Computed values

When the reaction [C6H6N]* + MoO2Cl2 → Cl* + [C6H6N]MoO2Cl at a full inhibitor layer of aniline (bound by aniline → C6H6N* + ½ H2; 4.3 per nm²) on bare NiAl(110) (0.92 nm² cell) is calculated with rev-vdW-DF2//r2SCAN+rVV10 (remark: not checked against measurements; from a constrained structure, not a true saddle; the top may be a constrained point on the way into the layer), the ΔETS (vs. separated reactants) is 1.17 eV.
We ran r2SCAN+rVV10 on the reaction O-H* + MoO2(acac)2 → O-MoO2(acac)* + Hacac (MoO2(acac)2 = bis(acetylacetonato)dioxomolybdenum) at a full inhibitor layer of aniline (bound by aniline + OH* → C6H6N* + H2O; 4.5 per nm²), less one molecule per cell, on a-Al2O3 with a surface OH coverage of 7.2 per nm² (surface cell area 1.11 nm²) (remark: not checked against measurements; one patch of a glass that a learned potential made; the slab has a lower form) and found that its energy of the adsorbed products relative to the separated reactants is -0.34 eV and its reaction energy between isolated reactants and isolated products is 0.17 eV.
We ran transition-state theory on rev-vdW-DF2//r2SCAN+rVV10 on Mo(CO)6 adsorbed on a full inhibitor layer of (dimethylamino)dimethyl(octyl)silane (bound by SiMe2(nOct)(NMe2) + H* → SiC10H23* + C2H7N; 2.8 per nm²) on a-SiO2 with a surface OH coverage of 4.1 per nm² (surface cell area 1.45 nm², p = 10 Pa) (remark: not checked against measurements; one patch of a glass that a learned potential made; the slab has a lower form; with estimated vibrations) and found that its log10 of the equilibrium fractional coverage by the intact molecule at 250 °C, ignoring reactions is -7.0.
When the reaction [C8H18O3P]H* + MoCl5 → [C8H18O3P]MoCl4* + HCl at a full inhibitor layer of octylphosphonic acid (bound by OctPO3H2 → PC8H18O3* + ½ H2; 5.4 per nm²) on W(110) (clean surface) (surface cell area 1.48 nm²) is calculated with optB88-vdW//r2SCAN+rVV10 (remark: not checked against measurements; from a constrained structure, not a true saddle; the adsorbed precursor is ionized, so this holds only at about one per cell), the transition-state energy relative to the adsorbed state is 3.66 eV.
When the reaction [C6H5N]H* + TiBr4 → [C6H5N]TiBr3* + HBr at a full inhibitor layer of aniline (bound by aniline → C6H6N* + ½ H2; 4.5 per nm²), less one molecule per cell, on bare TiN(100) slab (surface cell area 1.78 nm², p = 10 Pa) is calculated with transition-state theory on optB88-vdW//r2SCAN+rVV10 (remark: not checked against measurements; from a constrained structure, not a true saddle; the top may be a constrained point on the way into the layer; with estimated vibrations), the log₁₀ of the net reaction rate per surface site (s⁻¹) at 250 °C, side reactions ignored is -1.6, the log₁₀ of the net reaction rate per surface site (s⁻¹) at 400 °C, side reactions ignored is -1.4 and the log₁₀ of the net reaction rate per surface site (s⁻¹) at 550 °C, side reactions ignored is -1.3.
We ran transition-state theory on rev-vdW-DF2//r2SCAN+rVV10 on (cyclopentadienyl)tris(dimethylamido)hafnium adsorbed on a full inhibitor layer of 1,2,4-triazole (bound by triazole + OH* → C2H2N3* + H2O; 4.2 per nm²), less one molecule per cell, on a-HfO2 with a surface OH coverage of 6.7 per nm² (surface cell area 1.19 nm², p = 10 Pa) (remark: not checked against measurements; one patch of a glass that a learned potential made; with estimated vibrations) and found that its log10 of the equilibrium fractional coverage by the intact molecule at 250 °C, ignoring reactions is -7.7.
We ran transition-state theory on HSE06-D3(BJ)//r2SCAN+rVV10 on the reaction Mo(PhEt)2 → Mo(PhEt)* + PhEt (Mo(PhEt)2 = bis(ethylbenzene)molybdenum) on AlN(0001) with 3/4 ML NH2 and 1/4 ML NH3 on the top-layer Al atoms (surface cell area 1.00 nm², p = 10 Pa) (remark: r2SCAN+rVV10 missed its lab check on sticking probabilities; a higher saddle may lie on the way; a lower path may exist; a structure isn't fully relaxed; an unconfirmed saddle; from a constrained structure, not a true saddle; its electronic state is in doubt; the polar slab has an unscreened field) and found that its log₁₀ of the net reaction rate per surface site (s⁻¹) at 150 °C, side reactions ignored is -14.5, its log₁₀ of the net reaction rate per surface site (s⁻¹) at 250 °C, side reactions ignored is -11.7, its log₁₀ of the net reaction rate per surface site (s⁻¹) at 350 °C, side reactions ignored is -9.7 and its log₁₀ of the net reaction rate per surface site (s⁻¹) at 450 °C, side reactions ignored is -8.3.
When MoO2Cl2 adsorbed on a full inhibitor layer of (dimethylamino)trimethylsilane (bound by SiMe3(NMe2) → SiC3H9* + C2H6N*; 1.1 per nm²) on Ru(0001), with a quarter layer of O in hcp hollows (2×2) (1.76 nm² cell) is calculated with r2SCAN+rVV10 (remark: the inhibitors move aside, over an unknown barrier), the shortest Cl–Ru distance between the molecule and the surface (Cl in the molecule, Ru in the surface) is 2.44 Å, the shortest Mo–Ru distance between the molecule and the surface (Mo in the molecule, Ru in the surface) is 2.70 Å, the shortest Mo–O distance between the molecule and the surface (Mo in the molecule, O in the surface) is 2.06 Å, the h(Mo) of the precursor above the uppermost heavy atom of the unperturbed layer is -1.5 Å and the adsorbate net charge from Bader analysis is -0.73 e.
When the reaction [C6H5N]H* + AlCl3 → [C6H5N]AlCl2* + HCl at a full inhibitor layer of aniline (bound by aniline → C6H6N* + ½ H2; 2.6 per nm²) on Mo(110) (clean surface) (surface cell area 1.54 nm²) is calculated with rev-vdW-DF2//r2SCAN+rVV10 (remark: not checked against measurements; from a constrained structure, not a true saddle; the products lie above the transition state), the ΔETS (vs. separated reactants) is 0.34 eV.
When the reaction MoCl5 → MoCl4* + Cl* at a full inhibitor layer of (dimethylamino)trimethylsilane (bound by SiMe3(NMe2) → SiC5H14N* + H*; 2.7 per nm²), less one molecule per cell, on clean CoSi2(111) whose top three atomic planes are Si, Co and Si, in that order (surface cell area 1.10 nm²) is calculated with rev-vdW-DF2//r2SCAN+rVV10 (remark: not checked against measurements; from a constrained structure, not a true saddle), the ΔETS (vs. separated reactants) is -2.08 eV and the ΔETS, inhibited minus uninhibited surface, each at its best site is 0.28 eV.
We ran transition-state theory on r2SCAN+rVV10 on (1-ethyl-1,4-cyclohexadiene)(ethylbenzene)ruthenium adsorbed on a-MoO3 surface (4.1 OH nm⁻²) representing the native oxide of molybdenum (surface cell area 1.46 nm², p = 10 Pa) (remark: not checked against measurements; one patch of a glass that a learned potential made) and found that its log10 of the equilibrium fractional coverage by the intact molecule at 250 °C, ignoring reactions is 0.0.
When the reaction HfCp(NMe2)3 → Hf(C5H5)(NMe2)2* + NMe2* (HfCp(NMe2)3 = (cyclopentadienyl)tris(dimethylamido)hafnium) on Cu(100) (clean surface) (surface cell area 1.01 nm²) is calculated with RPBE//r2SCAN+rVV10 (remark: r2SCAN+rVV10 missed its lab check on barriers; crowded by its periodic images; the adsorbed molecule has a nearly broken bond), the transition-state energy relative to the adsorbed state is 0.82 eV.
When the reaction Ir(MeCp)(chd) → Ir(MeCp)* + chd (Ir(MeCp)(chd) = (1,3-cyclohexadiene)(methylcyclopentadienyl)iridium) on amorphous Si3N4 with 4.3×10¹⁴ cm⁻² NH2 and 4.3×10¹⁴ cm⁻² NH (surface cell area 1.16 nm²) is calculated with rev-vdW-DF2//r2SCAN+rVV10 (remark: r2SCAN+rVV10 missed its lab check on barriers; a higher saddle may lie on the way; a lower path may exist; its edge-sharing tetrahedra may be unusually reactive; one patch of a glass that a learned potential made; the saddle covers only part of the step; the slab has a lower form), the transition-state energy relative to the adsorbed state is 2.99 eV and the ΔETS (vs. separated reactants) is 2.18 eV.
We ran rev-vdW-DF2//r2SCAN+rVV10 on the reaction C5H13O2Si* + H2 → C5H14O2Si + H* at a full inhibitor layer of trimethoxy(propyl)silane (bound by Si(nPr)(OMe)3 → SiC5H13O2* + CH3O*; 1.3 per nm²) on bare C54-phase TiSi2(001) (surface cell area 1.57 nm²) (remark: r2SCAN+rVV10 missed its lab check on layers' densities and losses; the slab has a lower form) and found that its energy of the adsorbed products relative to the separated reactants is 0.33 eV, its reaction energy between isolated reactants and isolated products is 1.86 eV and its by-product desorption energy is 1.54 eV.
We ran transition-state theory on optB88-vdW//r2SCAN+rVV10 on H2 adsorbed on wurtzite CoO(0001) with 5.7 bridging OH per nm² (a model of cobalt's native oxide), carrying the product of MoOF4 → MoOF3* + F* (1.40 nm² cell) (remark: not checked against measurements; the precursor's own reaction is doubtful; this method nearly closes the oxide's gap) and found that its Arrhenius desorption activation energy of the intact molecule at 250 °C is 0.02 eV, its log10[k_des,mol (s⁻¹)] at 150 °C is 12.6, its log10[k_des,mol (s⁻¹)] at 250 °C is 12.7, its log10[k_des,mol (s⁻¹)] at 350 °C is 12.7 and its log10[k_des,mol (s⁻¹)] at 450 °C is 12.7.
When the reaction CoCp(CO)2 → Co(C5H5)(CO)* + CO* (CoCp(CO)2 = dicarbonyl(cyclopentadienyl)cobalt) at a full inhibitor layer of acetylacetone (enol) (bound by Hacac → C5H7O2* + ½ H2; 2.7 per nm²), less one molecule per cell, on bare Co(0001) (1.47 nm² cell, gas at 10 Pa) is calculated with transition-state theory on r2SCAN+rVV10 (remark: not checked against measurements; a structure isn't fully relaxed; from a constrained structure, not a true saddle; with estimated vibrations), the log10 of the backward rate constant (s⁻¹) at 250 °C is 9.0.
We ran transition-state theory on HSE06-D3(BJ)//r2SCAN+rVV10 on the reaction Si-H* + Si3H8 → Si-SiH2(SiH3)* + SiH4 on Si(110) slab with one H adsorbed on each Si atom of the top layer (surface cell area 1.25 nm², p = 10 Pa) (remark: r2SCAN+rVV10 missed its lab check on sticking probabilities; with estimated vibrations) and found that its log₁₀ of the net reaction rate per surface site (s⁻¹) at 150 °C, side reactions ignored is -23.3, its log₁₀ of the net reaction rate per surface site (s⁻¹) at 250 °C, side reactions ignored is -19.0, its log₁₀ of the net reaction rate per surface site (s⁻¹) at 350 °C, side reactions ignored is -16.0 and its log₁₀ of the net reaction rate per surface site (s⁻¹) at 450 °C, side reactions ignored is -13.8.
When the reaction Si-H* + Hf(MeCp)2Me(OMe) → Si-Hf(MeCp)2(OMe)* + CH4 (Hf(MeCp)2Me(OMe) = methoxo(methyl)bis(methylcyclopentadienyl)hafnium) on 4H-SiC(0001) surface with each outermost Si atom capped by a single H (surface cell area 0.98 nm², p = 10 Pa) is calculated with transition-state theory on rev-vdW-DF2//r2SCAN+rVV10 (remark: this method missed its lab check on sticking probabilities; a lower path may exist; on the hexagonally stacked one of this polytype's two terraces), the Arrhenius activation energy Ea with the adsorbed state as initial state, T = 250 °C is 2.26 eV, the log10 of the rate constant from the adsorbed state in s⁻¹ at 250 °C is -10.1, the log10 of the backward rate constant (s⁻¹) at 250 °C is -2.4 and the log10 of the reaction probability at 250 °C is -23.4.
When the reaction MoCl5 → MoCl4* + Cl* at a full inhibitor layer of butanal (bound by butanal → C4H7O* + ½ H2; 5.4 per nm²) on Pt(111) (clean surface) (surface cell area 1.67 nm², p = 10 Pa) is calculated with transition-state theory on optB88-vdW//r2SCAN+rVV10 (remark: not checked against measurements; a product has no bond to the surface, and might desorb; the adsorbed precursor is ionized, so this holds only at about one per cell; the inhibitors move aside, over an unknown barrier; the product can fall back, so it assumes a further step that takes 1 s; the reference layer relaxed to a lower form; with estimated vibrations), the log₁₀ of the net reaction rate per surface site (s⁻¹) at 250 °C, side reactions ignored is -12.8, the log₁₀ of the net reaction rate per surface site (s⁻¹) at 400 °C, side reactions ignored is -13.0 and the log₁₀ of the net reaction rate per surface site (s⁻¹) at 550 °C, side reactions ignored is -13.1.
We ran transition-state theory on rev-vdW-DF2//r2SCAN+rVV10 on the reaction Ru(dmpd)* + H2 → RuH* + Hdmpd on amorphous WO3 with 4.1 OH per nm² (a model of tungsten's native oxide), carrying the product of O-H* + Ru(dmpd)2 → O-Ru(dmpd)* + Hdmpd (surface cell area 1.46 nm², p = 10 Pa) (remark: not checked against measurements; one patch of a glass that a learned potential made; the precursor's own reaction is doubtful) and found that its Arrhenius activation energy Ea with the adsorbed state as initial state, T = 250 °C is 0.31 eV, its log10 of the rate constant from the adsorbed state in s⁻¹ at 250 °C is 9.7, its log10 of the backward rate constant (s⁻¹) at 250 °C is 12.0 and its lg(rf / s⁻¹) per site, reverse reaction excluded, T = 250 °C is 2.7.
We ran transition-state theory on r2SCAN+rVV10 on the reaction Ru(EtCp)(dmpd) → C14H19Ru* + H* (by C-H scission, on the surface's metal atoms; Ru(EtCp)(dmpd) = (2,4-dimethylpentadienyl)(ethylcyclopentadienyl)ruthenium) on bare cubic-phase TaN(100) with a distortion (surface cell area 1.54 nm², p = 10 Pa) (remark: this method missed its lab check on sticking probabilities; a higher saddle may lie on the way; a structure isn't fully relaxed; crowded by its periodic images; its electronic state is in doubt; other bonds change too; the adsorbed molecule has a nearly broken bond; the ideal slab's distortion is peculiar to this cell) and found that its Arrhenius activation energy Ea with the adsorbed state as initial state, T = 250 °C is 1.55 eV, its log₁₀ of the Arrhenius prefactor for the surface reaction starting from the adsorbed state, in s⁻¹, at 250 °C is 14.6 and its log10 of the rate constant from the adsorbed state in s⁻¹ at 250 °C is -0.3.
When the reaction Ge-H* + MoO2Cl2 → Ge-MoO2Cl* + HCl on Ge(100)-(2×1):H with one H per dimer atom (surface cell area 1.28 nm²) is calculated with optB88-vdW//r2SCAN+rVV10 (remark: r2SCAN+rVV10 missed its lab check on barriers), the transition-state energy relative to the adsorbed state is 1.11 eV and the ΔETS (vs. separated reactants) is 0.58 eV.
When the reaction O-[C5H13O2Si]* + MoCl5 → O-MoCl4* + [C5H13O2Si]Cl at a full inhibitor layer of trimethoxy(propyl)silane (bound by Si(nPr)(OMe)3 + H* → SiC5H13O2* + CH4O; 1.6 per nm²) on a-Ta2O5 with a surface OH coverage of 4.7 per nm² (surface cell area 1.27 nm²) is calculated with optB88-vdW//r2SCAN+rVV10 (remark: not checked against measurements; an unconfirmed saddle; one patch of a glass that a learned potential made; the slab has a lower form), the ΔETS (vs. separated reactants) is 0.44 eV and the transition-state energy relative to the adsorbed state is 1.73 eV.
When the reaction Ru(acac)2(CO)2 → Ru(acac)(CO)2* + acac* (Ru(acac)2(CO)2 = bis(acetylacetonato)dicarbonylruthenium) on a-TiO2 with a surface OH coverage of 4.1 per nm² (surface cell area 1.46 nm²) is calculated with r2SCAN+rVV10 (remark: this method missed its lab check on barriers; a lower, reacted state exists; one patch of a glass that a learned potential made; the saddle may be that of another motion), the transition-state energy relative to the adsorbed state is 0.62 eV.